First-principles data

Cd1 La1, slab model of the (110) surface, approximately 11 Å thick, with Hg on the outermost Cd sites by AM05 => work function 1.95 eV
Ge2 Pb1 Si1 (Cm), (010)-oriented surface, 6.3 Å thick by DFT-PBE => work function 4.17 eV